PBEsol ΔSCF on r2SCAN geometries predicts that the Be_In–P_In complex in zinc blende InP in No. 216 (charge +1, atom: In with 4 P at 2.54 to 2.68 Å, 4.2 Å from the defect) (remark: such values missed their lab check, which had only other elements; one k-point can split like atoms by about 0.3 eV) has a core-level In 3d binding-energy shift (relative to the perfect crystal) of 0.36 eV.

HSE06 ΔSCF on r2SCAN geometries predicts that an In atom (with a share of the trapped electrons; neighbours O at 2.14, 2.27, 2.28, 2.37 and 2.38 Å; nearest metal Zn at 2.76 Å; 1.83 Å from the defect) at an O vacancy (charge 0; the missing O was bonded to 2 In and 2 Zn; nearest metals Zn at 1.6 Å, Zn at 1.8 Å, In at 1.8 Å, In at 2.5 Å and Zn at 3.7 Å) in amorphous oxide with a metal composition of In:Ga:Zn = 3:1:1 (remark: not checked against measurements; a learned potential made the glass) has a core-level In 3d binding-energy shift (relative to its element's mean in the defect-free film) of -0.20 eV.

LAK ΔSCF on r2SCAN geometries predicts that an In atom (neighbours O at 2.08, 2.09, 2.14 and 2.19 Å; H at 1.83 Å; nearest metal In at 3.29 Å; 1.83 Å from the defect) at two interstitial H from a split H2 (charge 0; as one H on metal and a hydroxyl; the metals nearest to either H are In at 1.8 Å, Ga at 2.6 Å, In at 2.7 Å, In at 2.7 Å and In at 2.8 Å) in indium gallium oxide (amorphous, 2 In per 1 Ga) (remark: not checked against measurements; a learned potential made the glass) has a core-level In 3d binding-energy shift (relative to its element's mean in the defect-free film) of -0.14 eV.

r2SCAN ΔSCF predicts that an In atom (with a share of the trapped electrons; neighbours O at 2.12, 2.13, 2.19 and 2.38 Å; nearest metal In at 2.77 Å; 4.03 Å from the defect) at interstitial H (charge -1; as a hydroxyl; nearest metals In at 2.7 Å, In at 2.8 Å, In at 2.9 Å, In at 3.2 Å and In at 3.7 Å) in amorphous In2O3 (a-In2O3) (remark: not checked against measurements; a learned potential made the glass; metals trap two of the electrons, and in HSE06 such forms are almost never as stable as charge +1; without the cell's charged background, about 0.2 eV higher per unit of positive charge) has a core-level In 3d binding-energy shift (relative to its element's mean in the defect-free film) of -0.06 eV.

HSE06 ΔSCF on r2SCAN geometries gives an In atom (neighbours O at 2.03, 2.10, 2.10, 2.29 and 2.36 Å; nearest metal Zn at 3.08 Å; 2.25 Å from the defect) at an O vacancy (charge +2; the missing O was bonded to 1 In and 1 Ga; nearest metals In at 2.3 Å, Zn at 2.9 Å, Ga at 3.1 Å, In at 3.2 Å and In at 3.3 Å) in InGaZnO4 quenched into the amorphous state at 3 K ps⁻¹ (remark: not checked against measurements; a learned potential made the glass; includes a lasting rearrangement of the glass; without the cell's charged background, about 0.2 eV higher per unit of positive charge) a core-level In 3d binding-energy shift (relative to its element's mean in the defect-free film) of 0.70 eV.

r2SCAN ΔSCF predicts that an In atom (neighbours O at 2.07, 2.19, 2.22, 2.27 and 2.35 Å; H at 1.83 Å; nearest metal In at 3.12 Å; 1.83 Å from the defect) at interstitial H (charge -1; as H on metal; nearest metals In at 1.8 Å, In at 2.1 Å, In at 2.4 Å, Zn at 3.0 Å and Zn at 3.1 Å) in indium zinc oxide (amorphous, 2 In per 1 Zn) (remark: not checked against measurements; a learned potential made the glass; usually not the lowest form at this charge; without the cell's charged background, about 0.2 eV higher per unit of positive charge) has a core-level In 3d binding-energy shift (relative to its element's mean in the defect-free film) of -0.41 eV.

HSE06 ΔSCF gives an In atom (bonded to 4 O at 2.03 to 2.11 Å and 1 F at 2.28 Å; bonded to the added F; 1.3 Å into the amorphous InGaZnO4 from the interface) at an O vacancy with added H and F (charge +2; 0.1 Å into the amorphous Al2O3 from the interface) in a stack of Al2O3 on InGaZnO4 (both amorphous) (remark: atoms' shifts narrowly missed their lab check; one small model of the interface; includes a wider rearrangement of the stack) a core-level In 3d binding-energy shift (relative to the same atom without the defect) of 0.26 eV.

LAK ΔSCF on r2SCAN geometries gives an In atom (with a share of the trapped electrons; neighbours O at 2.07, 2.10, 2.11 and 2.21 Å; nearest metal Ga at 2.61 Å; 4.79 Å from the defect) at interstitial H (charge -1; as a hydroxyl; nearest metals Ga at 2.5 Å, Ga at 2.6 Å, In at 2.8 Å, Ga at 2.8 Å and Ga at 3.6 Å) in amorphous oxide with a metal composition of In:Ga:Zn = 1:4:1 (remark: not checked against measurements; a learned potential made the glass; metals trap two of the electrons, and in HSE06 such forms are almost never as stable as charge +1; without the cell's charged background, about 0.2 eV higher per unit of positive charge) a core-level In 3d binding-energy shift (relative to its element's mean in the defect-free film) of -0.19 eV.